DFT results

## monoclinic BaAlB₄O₈(OH)·H₂O in C2/c, #15
DFT-r2SCAN results
mean Bader basin volume (Ba): 24.0 Å³
mean Bader basin volume (Al): 3.4 Å³
mean Bader basin volume (H): 1.8 Å³
mean Bader basin volume (B): 1.5 Å³
mean Bader basin volume (O): 15.8 Å³

## orthorhombic ZrMoN₂ in Pnma, #62
DFT-r2SCAN results
mean Bader basin volume (Zr): 10.7 Å³
mean Bader basin volume (Mo): 12.3 Å³
mean Bader basin volume (N): 10.6 Å³

## Mg5In2Sn in I4/mmm
DFT-r2SCAN results
mean Bader basin volume (Mg): 9.6 Å³
mean Bader basin volume (In): 37.1 Å³
mean Bader basin volume (Sn): 57.8 Å³

## La2MgRu in Cmcm
r²SCAN+rVV10 results
mean Bader basin volume (La): 28.0 Å³
mean Bader basin volume (Mg): 27.1 Å³
mean Bader basin volume (Ru): 33.6 Å³

## hexagonal Sr₆CuSb₂ in P6̄2m, #189
r²SCAN+rVV10 results
mean Bader basin volume (Sr): 24.8 Å³
mean Bader basin volume (Cu): 59.4 Å³
mean Bader basin volume (Sb): 58.3 Å³

## orthorhombic CsInSiO₄ in Imm2, #44
DFT-r2SCAN results
mean Bader basin volume (Cs): 38.0 Å³
mean Bader basin volume (In): 15.6 Å³
mean Bader basin volume (Si): 2.8 Å³
mean Bader basin volume (O): 18.4 Å³

## tetragonal Mg₂Ir₂Al in P4/mbm, #127
DFT-r2SCAN results
mean Bader basin volume (Mg): 5.9 Å³
mean Bader basin volume (Ir): 32.3 Å³
mean Bader basin volume (Al): 7.2 Å³

## Eu3As2S8 in R-3c
r²SCAN+rVV10 results
mean Bader basin volume (Eu): 20.4 Å³
mean Bader basin volume (As): 13.9 Å³
mean Bader basin volume (S): 29.5 Å³

## Ac2MnIrO8 in P-1
r²SCAN+U results
mean Bader basin volume (Mn): 6.7 Å³
mean Bader basin volume (Ac): 21.9 Å³
mean Bader basin volume (Ir): 11.4 Å³
mean Bader basin volume (O): 14.1 Å³

## ZnGa2VO6 in C2/c
r²SCAN+U results
mean Bader basin volume (Zn): 10.6 Å³
mean Bader basin volume (Ga): 8.1 Å³
mean Bader basin volume (V): 7.4 Å³
mean Bader basin volume (O): 13.3 Å³

## rhombohedral BaCeP₂ in R3̄m, #166
r²SCAN+rVV10 results
mean Bader basin volume (Ba): 27.9 Å³
mean Bader basin volume (Ce): 20.4 Å³
mean Bader basin volume (P): 33.3 Å³

## tetragonal WMoSi₄ in P4/mmm, #123
DFT-r2SCAN results
mean Bader basin volume (W): 15.2 Å³
mean Bader basin volume (Mo): 14.4 Å³
mean Bader basin volume (Si): 12.7 Å³

## orthorhombic BaZn₂(BO₃)₂ in P2₁2₁2₁, #19
DFT-r2SCAN results
mean Bader basin volume (Ba): 24.5 Å³
mean Bader basin volume (Zn): 10.5 Å³
mean Bader basin volume (B): 1.6 Å³
mean Bader basin volume (O): 15.0 Å³

## monoclinic Y₄ZnSe₂ in C2/m, #12
r²SCAN+rVV10 results
mean Bader basin volume (Y): 20.7 Å³
mean Bader basin volume (Zn): 35.8 Å³
mean Bader basin volume (Se): 31.2 Å³

## tetragonal MgTi₂Pd₃ in P4/mmm, #123
DFT-r2SCAN results
mean Bader basin volume (Mg): 5.6 Å³
mean Bader basin volume (Ti): 10.7 Å³
mean Bader basin volume (Pd): 22.1 Å³

## orthorhombic Sc₄Mg₂Zr in Cmmm, #65
DFT-r2SCAN results
mean Bader basin volume (Sc): 20.4 Å³
mean Bader basin volume (Mg): 27.9 Å³
mean Bader basin volume (Zr): 34.3 Å³